Sr2TiMnO6 (P4/mmm) by LAK (remark: not the ground state; doubtful: it includes the strain energy of another functional's geometry) => formation energy -3.05 eV/atom
IrCo3 (Pm-3m) by PBE => magnetic moment 1.33 μB/atom
MnSbTe3 (C2/m) by rev-vdW-DF2 => largest spin moment on one atom 2.825 μB
cubic Laves phase SrIr2, (001) plane strained biaxially by +1% by PBEsol => density 13.90 g/cm³, mean distance to the nearest neighbour 2.851 Å, shortest distance from Sr to its first shell of neighbours 3.148 Å, longest distance from Sr to its first shell of neighbours 3.322 Å, strain normal to the (001) plane -1.112 %